DFT results

With r²SCAN, we obtain for Ta6W20Cu [Im-3m] (no spin) a mean atomic volume of 16.2 Å³ per atom.

Calculations on rhombohedral GeSe with r2SCAN+D4 yield a formation enthalpy of -0.19 eV per atom. When GeSe (Pnma) is measured, the formation enthalpy is -0.261 eV/atom (298.15 K, fluorine combustion calorimetry).

With r²SCAN, we obtain for orthorhombic Ca-Ag-Ga compound Ca3Ag2Ga9 [#71] a modulus of elasticity in shear of 44 GPa and a Young's modulus of 108 GPa.

With r²SCAN, we obtain for monoclinic LuYO4 [#8] a formation enthalpy of -3.21 eV per atom.